DFT results

wurtzite aluminum nitride, Zn at the Al position neighboring Ga at the Al position, charge q = +1, electron spin 1, symmetry ≈ Cs by HSE -> net spin on all the Al atoms 0.00 electrons, net spin on all the Ga atoms 0.00 electrons, net spin on all the N atoms 1.90 electrons, net spin on all the Zn atoms 0.10 electrons